| formula | space group | functional | result |
|---|---|---|---|
| orthorhombic Cr2VS4 | Pbam, No. 55 | r2SCAN | nearest neighbours (Cr–S) 2.37 Å; nearest neighbours (V–S) 2.42 Å |
| hexagonal Ca2ZrIr3 | P63/mmc, No. 194 | r2SCAN | nearest neighbours (Ir–Ir) 2.68 Å; nearest neighbours (Zr–Ir) 2.70 Å; nearest neighbours (Ca–Ca) 2.95 Å |
| orthorhombic Sc2ZrGa3 | Cmmm, No. 65 | r2SCAN | nearest neighbours (Sc–Ga) 2.88 Å; nearest neighbours (Zr–Ga) 2.90 Å |
| La5Y3Te8 | R-3m | r²SCAN+rVV10 | nearest neighbours (Y–Te) 3.10 Å; nearest neighbours (La–Te) 3.17 Å |
| monoclinic Hf2ON2 | P21/m, No. 11 | r2SCAN | nearest neighbours (Hf–O) 1.99 Å; nearest neighbours (Hf–N) 2.10 Å |
| hexagonal Tb3Mn2C6 | P63/m, No. 176 | r2SCAN | nearest neighbours (C–C) 1.36 Å; nearest neighbours (Mn–C) 1.82 Å; nearest neighbours (Tb–C) 2.47 Å |
| cubic Pa2F9 | I-43m, No. 217 | r2SCAN | nearest neighbours (Pa–F) 2.19 Å |
| triclinic GaAl2B28 | P1, No. 1 | r2SCAN | nearest neighbours (B–B) 1.71 Å; nearest neighbours (Al–B) 2.06 Å; nearest neighbours (Ga–B) 2.14 Å |
| CoNbTe2 | P21/c | r²SCAN+rVV10 | nearest neighbours (Co–Co) 2.50 Å; nearest neighbours (Co–Te) 2.54 Å; nearest neighbours (Co–Nb) 2.64 Å |
| rhombohedral CuIn4SnS8 | R3m, No. 160 | r2SCAN | nearest neighbours (Cu–S) 2.34 Å; nearest neighbours (In–S) 2.48 Å; nearest neighbours (Sn–S) 2.65 Å |
| orthorhombic Cs2NaTlAs2 | Ibam, No. 72 | r²SCAN+rVV10 | nearest neighbours (Tl–As) 2.80 Å; nearest neighbours (Na–As) 3.03 Å; nearest neighbours (Cs–As) 3.64 Å |
| Ba3CoPu2O9 | P-3m1 | r²SCAN+U | nearest neighbours (Pu–O) 2.08 Å; nearest neighbours (Co–O) 2.11 Å; nearest neighbours (Ba–O) 2.92 Å |